DFT results

formula & system & functional & remark & mean Br-Y ICOHP for added bromine bonded to 3 Y [eV] & mean ICOBI per Br–Y bond, added Br with 3 Y neighbors \\
\hline
surface obtained by adsorbing 1.5 HBr per nm² on the bare (111) face of bixbyite-structured Y2O3 & simulation cell with a 1.94 nm² cross-section parallel to the surface & r2SCAN+rVV10 & from a provisional projection & -1.89 & 0.30 \\